DFT results

Calculations on W-site Pd in tetragonal WO3 (space group P4/ncc) (1 in 8) with AM05 yield a net spin magnetization integrated over the cell of 2 Bohr magnetons and a maximum spin magnetic moment on a single atom of 0.710 Bohr magnetons.
Calculations on a nanosheet of TaSeTe (space group P3m1) (1 layer) with PET-MAD-S 1.6 (machine-learned potential) (remark: doubtful: it includes the strain energy of another functional's geometry) yield a heat of formation of -0.63 eV atom⁻¹.
Calculations on Zn-site Cu in BaYZn2Ge2 (space group P63/mmc) (1 in 12) with r²SCAN (remark: doubtful: the cells may be in different spin or electronic states, so their differences needn't come from the stated change) yield a N(E) within ~0.4 eV of EF of 0.399 states/eV per atom, a DOS spin polarization near EF of 13.42 %, a net spin magnetization integrated over the cell of 3.288 Bohr magnetons and a maximum spin magnetic moment on a single atom of 0.164 Bohr magnetons.
Calculations on a sheet of VTe3 (space group P21/m) (1 layer) with rev-vdW-DF2 yield a magnetic moment per atom of 0.15 μB per atom.